DFT results

DFT-PBE run on trigonal Fe2ScO6 [P-31m, trigonal] finished: volume = 10.2 Å³/atom
DFT (r2SCAN) run on hexagonal LuPdP [P-62m, hexagonal] finished: volume = 17.1 Å³/atom
DFT (r2SCAN) run on rhombohedral LuBiO3 [R-3, rhombohedral] finished: volume = 17.0 Å³/atom
DFT (r2SCAN) run on orthorhombic KScTi2O6 [Amm2, orthorhombic] finished: volume = 13.9 Å³/atom